- TlNdSe2 (R-3m, no. 166), carriers: holes: PBEsol, with HSE06's band energies hole mobility along the highest-mobility axis (full matrix elements) 160 cm2/V·s, hole mobility perpendicular to the c axis in a tetragonal, trigonal or hexagonal crystal 110 cm2/V·s, hole mobility parallel to the c axis of a uniaxial crystal 160 cm2/V·s, p-type weighted mobility μp(md*/m0)^(3/2) 17 cm2/V·s, hole momentum relaxation time 19 fs, magnitude of the thermoelectric power α for hole doping of 10¹⁸ cm⁻³ within that model 310 uV/K
- LiAl3SnSb2 (Imm2, no. 44), carriers: holes: PBEsol, with HSE06's band energies hole mobility along the highest-mobility axis (full matrix elements) 700 cm2/V·s, p-type weighted mobility μp(md*/m0)^(3/2) 190 cm2/V·s, hole momentum relaxation time 130 fs, magnitude of the thermoelectric power α for hole doping of 10¹⁸ cm⁻³ within that model 360 uV/K, percentage of hole resistivity due to acoustic phonon scattering (rounded to the nearest 5%) 20 %, density of states effective mass m*d of holes from HSE06 bands 0.43 m₀
- AlVO4 (Imma, no. 74), carriers: holes: PBEsol, with HSE06's band energies hole mobility along the highest-mobility axis (full matrix elements) 28 cm2/V·s, p-type weighted mobility μp(md*/m0)^(3/2) 42 cm2/V·s, hole momentum relaxation time 19 fs, magnitude of the thermoelectric power α for hole doping of 10¹⁸ cm⁻³ within that model 510 uV/K, percentage of hole resistivity due to acoustic phonon scattering (rounded to the nearest 5%) 5 %, density of states effective mass m*d of holes from HSE06 bands 1.57 m₀
- MgZn3Se4 (I-42m), carriers: holes: PBEsol, with HSE06's band energies hole mobility along the highest-mobility axis (full matrix elements) 57 cm2/V·s, hole mobility perpendicular to the c axis in a tetragonal, trigonal or hexagonal crystal 57 cm2/V·s, hole mobility parallel to the c axis of a uniaxial crystal 57 cm2/V·s, p-type weighted mobility μp(md*/m0)^(3/2) 71 cm2/V·s, hole momentum relaxation time 25 fs, magnitude of the thermoelectric power α for hole doping of 10¹⁸ cm⁻³ within that model 470 uV/K
- wurtzite CdSe (P63mc), carriers: holes: PBEsol, with HSE06's band energies hole mobility along the highest-mobility axis (full matrix elements) 47 cm2/V·s, hole mobility perpendicular to the c axis in a tetragonal, trigonal or hexagonal crystal 47 cm2/V·s, hole mobility parallel to the c axis of a uniaxial crystal 38 cm2/V·s, p-type weighted mobility μp(md*/m0)^(3/2) 45 cm2/V·s, hole momentum relaxation time 24 fs, magnitude of the thermoelectric power α for hole doping of 10¹⁸ cm⁻³ within that model 500 uV/K
- BN (P42/mnm), carriers: holes: PBEsol, with HSE06's band energies hole mobility along the highest-mobility axis (full matrix elements) 590 cm2/V·s, hole mobility perpendicular to the c axis in a tetragonal, trigonal or hexagonal crystal 590 cm2/V·s, hole mobility parallel to the c axis of a uniaxial crystal 360 cm2/V·s, p-type weighted mobility μp(md*/m0)^(3/2) 1400 cm2/V·s, hole momentum relaxation time 250 fs, magnitude of the thermoelectric power α for hole doping of 10¹⁸ cm⁻³ within that model 510 uV/K
- WMoTe4 (P-6m2, no. 187), carriers: holes: PBEsol, with HSE06's band energies hole mobility along the highest-mobility axis (full matrix elements) 790 cm2/V·s, in-plane hole mobility (basal plane) 780 cm2/V·s, hole mobility parallel to the c axis of a uniaxial crystal 790 cm2/V·s, p-type weighted mobility μp(md*/m0)^(3/2) 310 cm2/V·s, hole momentum relaxation time 260 fs, magnitude of the thermoelectric power α for hole doping of 10¹⁸ cm⁻³ within that model 350 uV/K
- VBO4 (I-4, no. 82), carriers: holes: PBEsol, with HSE06's band energies hole mobility along the highest-mobility axis (full matrix elements) 7 cm2/V·s, hole mobility perpendicular to the c axis in a tetragonal, trigonal or hexagonal crystal 7 cm2/V·s, hole mobility parallel to the c axis of a uniaxial crystal 5 cm2/V·s, p-type weighted mobility μp(md*/m0)^(3/2) 100 cm2/V·s, hole momentum relaxation time 12 fs, magnitude of the thermoelectric power α for hole doping of 10¹⁸ cm⁻³ within that model 680 uV/K
- Al2SiO5 (Cmcm, no. 63), carriers: holes: PBEsol, with HSE06's band energies hole mobility along the highest-mobility axis (full matrix elements) 26 cm2/V·s, p-type weighted mobility μp(md*/m0)^(3/2) 69 cm2/V·s, hole momentum relaxation time 15 fs, magnitude of the thermoelectric power α for hole doping of 10¹⁸ cm⁻³ within that model 570 uV/K, percentage of hole resistivity due to acoustic phonon scattering (rounded to the nearest 5%) 5 %, density of states effective mass m*d of holes from HSE06 bands 2.97 m₀
- WBSe3 (P-3m1, no. 164), carriers: holes: PBEsol, with HSE06's band energies hole mobility along the highest-mobility axis (full matrix elements) 460 cm2/V·s, in-plane hole mobility (basal plane) 460 cm2/V·s, hole mobility parallel to the c axis of a uniaxial crystal 260 cm2/V·s, p-type weighted mobility μp(md*/m0)^(3/2) 200 cm2/V·s, hole momentum relaxation time 150 fs, magnitude of the thermoelectric power α for hole doping of 10¹⁸ cm⁻³ within that model 370 uV/K
- chalcopyrite CuGaTe2, carriers: holes: PBEsol, with HSE06's band energies hole mobility along the highest-mobility axis (full matrix elements) 550 cm2/V·s, hole mobility perpendicular to the c axis in a tetragonal, trigonal or hexagonal crystal 510 cm2/V·s, hole mobility parallel to the c axis of a uniaxial crystal 550 cm2/V·s, p-type weighted mobility 130 cm2/V·s, hole momentum relaxation time 120 fs, magnitude of the thermoelectric power α for hole doping of 10¹⁸ cm⁻³ within that model 380 uV/K
- 2H-AgGaO2, carriers: holes: PBEsol, with HSE06's band energies hole mobility along the highest-mobility axis (full matrix elements) 16 cm2/V·s, hole mobility perpendicular to the c axis in a tetragonal, trigonal or hexagonal crystal 16 cm2/V·s, hole mobility parallel to the c axis of a uniaxial crystal 12 cm2/V·s, p-type weighted mobility 270 cm2/V·s, hole momentum relaxation time 13 fs, magnitude of the thermoelectric power α for hole doping of 10¹⁸ cm⁻³ within that model 680 uV/K
- MgBe4Te4S (P3m1), carriers: holes: PBEsol, with HSE06's band energies hole mobility along the highest-mobility axis (full matrix elements) 330 cm2/V·s, hole mobility perpendicular to the c axis in a tetragonal, trigonal or hexagonal crystal 330 cm2/V·s, hole mobility parallel to the c axis of a uniaxial crystal 9 cm2/V·s, p-type weighted mobility μp(md*/m0)^(3/2) 100 cm2/V·s, hole momentum relaxation time 50 fs, magnitude of the thermoelectric power α for hole doping of 10¹⁸ cm⁻³ within that model 370 uV/K
- SiC (P-3m1, no. 164), carriers: holes: PBEsol, with HSE06's band energies hole mobility along the highest-mobility axis (full matrix elements) 170 cm2/V·s, hole mobility perpendicular to the c axis in a tetragonal, trigonal or hexagonal crystal 170 cm2/V·s, hole mobility parallel to the c axis of a uniaxial crystal 0.0 cm2/V·s, p-type weighted mobility μp(md*/m0)^(3/2) 460 cm2/V·s, hole momentum relaxation time 66 fs, magnitude of the thermoelectric power α for hole doping of 10¹⁸ cm⁻³ within that model 540 uV/K
- ZrPtSi (F-43m, no. 216), carriers: holes: PBEsol, with HSE06's band energies hole mobility along the highest-mobility axis (full matrix elements) 130 cm2/V·s, p-type weighted mobility μp(md*/m0)^(3/2) 210 cm2/V·s, hole momentum relaxation time 61 fs, magnitude of the thermoelectric power α for hole doping of 10¹⁸ cm⁻³ within that model 490 uV/K, percentage of hole resistivity due to acoustic phonon scattering (rounded to the nearest 5%) 20 %, density of states effective mass m*d of holes from HSE06 bands 1.37 m₀
- zinc-blende GaP (F-43m), carriers: holes: PBEsol, with HSE06's band energies hole mobility along the highest-mobility axis (full matrix elements) 260 cm2/V·s, p-type weighted mobility μp(md*/m0)^(3/2) 210 cm2/V·s, hole momentum relaxation time 72 fs, magnitude of the thermoelectric power α for hole doping of 10¹⁸ cm⁻³ within that model 430 uV/K, percentage of hole resistivity due to acoustic phonon scattering (rounded to the nearest 5%) 30 %, density of states effective mass m*d of holes from HSE06 bands 0.87 m₀
- cubic ZrOS, carriers: holes: PBEsol, with HSE06's band energies hole mobility along the highest-mobility axis (full matrix elements) 45 cm2/V·s, p-type weighted mobility μp(md*/m0)^(3/2) 83 cm2/V·s, hole momentum relaxation time 29 fs, magnitude of the thermoelectric power α for hole doping of 10¹⁸ cm⁻³ within that model 500 uV/K, percentage of hole resistivity due to acoustic phonon scattering (rounded to the nearest 5%) 10 %, density of states effective mass m*d of holes from HSE06 bands 1.50 m₀
- HgBeTe2 (I-42d), carriers: holes: PBEsol, with HSE06's band energies hole mobility along the highest-mobility axis (full matrix elements) 160 cm2/V·s, hole mobility perpendicular to the c axis in a tetragonal, trigonal or hexagonal crystal 160 cm2/V·s, hole mobility parallel to the c axis of a uniaxial crystal 160 cm2/V·s, p-type weighted mobility 63 cm2/V·s, hole momentum relaxation time 40 fs, magnitude of the thermoelectric power α for hole doping of 10¹⁸ cm⁻³ within that model 420 uV/K
- Ga2SiTe (I-42d, no. 122), carriers: holes: PBEsol, with HSE06's band energies hole mobility along the highest-mobility axis (full matrix elements) 670 cm2/V·s, hole mobility perpendicular to the c axis in a tetragonal, trigonal or hexagonal crystal 670 cm2/V·s, hole mobility parallel to the c axis of a uniaxial crystal 490 cm2/V·s, p-type weighted mobility μp(md*/m0)^(3/2) 96 cm2/V·s, hole momentum relaxation time 120 fs, magnitude of the thermoelectric power α for hole doping of 10¹⁸ cm⁻³ within that model 320 uV/K
- 2H-SnS2, carriers: holes: PBEsol, with HSE06's band energies hole mobility along the highest-mobility axis (full matrix elements) 23 cm2/V·s, hole mobility perpendicular to the c axis in a tetragonal, trigonal or hexagonal crystal 5 cm2/V·s, hole mobility parallel to the c axis of a uniaxial crystal 23 cm2/V·s, p-type weighted mobility μp(md*/m0)^(3/2) 110 cm2/V·s, hole momentum relaxation time 7 fs, magnitude of the thermoelectric power α for hole doping of 10¹⁸ cm⁻³ within that model 620 uV/K
- Cu3TaTe4 (P-43m, no. 215), carriers: holes: PBEsol, with HSE06's band energies hole mobility along the highest-mobility axis (full matrix elements) 550 cm2/V·s, p-type weighted mobility μp(md*/m0)^(3/2) 320 cm2/V·s, hole momentum relaxation time 140 fs, magnitude of the thermoelectric power α for hole doping of 10¹⁸ cm⁻³ within that model 420 uV/K, percentage of hole resistivity due to acoustic phonon scattering (rounded to the nearest 5%) 10 %, density of states effective mass m*d of holes from HSE06 bands 0.70 m₀
- BC2N (R3m, no. 160), carriers: holes: PBEsol, with HSE06's band energies hole mobility along the highest-mobility axis (full matrix elements) 3400 cm2/V·s, hole mobility perpendicular to the c axis in a tetragonal, trigonal or hexagonal crystal 550 cm2/V·s, hole mobility parallel to the c axis of a uniaxial crystal 3400 cm2/V·s, p-type weighted mobility μp(md*/m0)^(3/2) 1100 cm2/V·s, hole momentum relaxation time 390 fs, magnitude of the thermoelectric power α for hole doping of 10¹⁸ cm⁻³ within that model 440 uV/K
- CdBeSe2 (I-42d, no. 122), carriers: holes: PBEsol, with HSE06's band energies hole mobility along the highest-mobility axis (full matrix elements) 68 cm2/V·s, hole mobility perpendicular to the c axis in a tetragonal, trigonal or hexagonal crystal 58 cm2/V·s, hole mobility parallel to the c axis of a uniaxial crystal 68 cm2/V·s, p-type weighted mobility μp(md*/m0)^(3/2) 38 cm2/V·s, hole momentum relaxation time 25 fs, magnitude of the thermoelectric power α for hole doping of 10¹⁸ cm⁻³ within that model 440 uV/K
- SiP (P42/m, no. 84), carriers: holes: PBEsol, with HSE06's band energies hole mobility along the highest-mobility axis (full matrix elements) 550 cm2/V·s, hole mobility perpendicular to the c axis in a tetragonal, trigonal or hexagonal crystal 550 cm2/V·s, hole mobility parallel to the c axis of a uniaxial crystal 290 cm2/V·s, p-type weighted mobility μp(md*/m0)^(3/2) 140 cm2/V·s, hole momentum relaxation time 100 fs, magnitude of the thermoelectric power α for hole doping of 10¹⁸ cm⁻³ within that model 350 uV/K
- WMoS4 (P-6m2, no. 187), carriers: holes: PBEsol, with HSE06's band energies hole mobility along the highest-mobility axis (full matrix elements) 590 cm2/V·s, hole mobility perpendicular to the c axis in a tetragonal, trigonal or hexagonal crystal 590 cm2/V·s, hole mobility parallel to the c axis of a uniaxial crystal 280 cm2/V·s, p-type weighted mobility μp(md*/m0)^(3/2) 270 cm2/V·s, hole momentum relaxation time 190 fs, magnitude of the thermoelectric power α for hole doping of 10¹⁸ cm⁻³ within that model 390 uV/K
- thortveitite-type Sc2Si2O7, carriers: holes: PBEsol, with HSE06's band energies hole mobility along the highest-mobility axis (full matrix elements) 6 cm2/V·s, p-type weighted mobility μp(md*/m0)^(3/2) 39 cm2/V·s, hole momentum relaxation time 6 fs, magnitude of the thermoelectric power α for hole doping of 10¹⁸ cm⁻³ within that model 650 uV/K, percentage of hole resistivity due to acoustic phonon scattering (rounded to the nearest 5%) 5 %, density of states effective mass m*d of holes from HSE06 bands 5.61 m₀
- GeSi7C8 (C2): PBEsol, with HSE06's band energies (remark: not converged) hole mobility along the highest-mobility axis (full matrix elements) 280 cm2/V·s
- TmAgSe2 (P-3m1, no. 164), carriers: holes: PBEsol, with HSE06's band energies hole mobility along the highest-mobility axis (full matrix elements) 57 cm2/V·s, hole mobility perpendicular to the c axis in a tetragonal, trigonal or hexagonal crystal 57 cm2/V·s, hole mobility parallel to the c axis of a uniaxial crystal 38 cm2/V·s, p-type weighted mobility μp(md*/m0)^(3/2) 34 cm2/V·s, hole momentum relaxation time 13 fs, magnitude of the thermoelectric power α for hole doping of 10¹⁸ cm⁻³ within that model 450 uV/K
- Bi2TeSe2 (P-3m1), carriers: holes: PBEsol, with HSE06's band energies hole mobility along the highest-mobility axis (full matrix elements) 18 cm2/V·s, hole mobility perpendicular to the c axis in a tetragonal, trigonal or hexagonal crystal 18 cm2/V·s, hole mobility parallel to the c axis of a uniaxial crystal 16 cm2/V·s, p-type weighted mobility 60 cm2/V·s, hole momentum relaxation time 9 fs, magnitude of the thermoelectric power α for hole doping of 10¹⁸ cm⁻³ within that model 550 uV/K
- HfBr2 (P63/mmc), carriers: holes: PBEsol, with HSE06's band energies hole mobility along the highest-mobility axis (full matrix elements) 1100 cm2/V·s, in-plane hole mobility (basal plane) 1100 cm2/V·s, hole mobility parallel to the c axis of a uniaxial crystal 350 cm2/V·s, p-type weighted mobility μp(md*/m0)^(3/2) 770 cm2/V·s, hole momentum relaxation time 260 fs, magnitude of the thermoelectric power α for hole doping of 10¹⁸ cm⁻³ within that model 440 uV/K
- TmMgAgAs2 (P3m1), carriers: holes: PBEsol, with HSE06's band energies hole mobility along the highest-mobility axis (full matrix elements) 240 cm2/V·s, hole mobility perpendicular to the c axis in a tetragonal, trigonal or hexagonal crystal 240 cm2/V·s, hole mobility parallel to the c axis of a uniaxial crystal 150 cm2/V·s, p-type weighted mobility μp(md*/m0)^(3/2) 93 cm2/V·s, hole momentum relaxation time 43 fs, magnitude of the thermoelectric power α for hole doping of 10¹⁸ cm⁻³ within that model 390 uV/K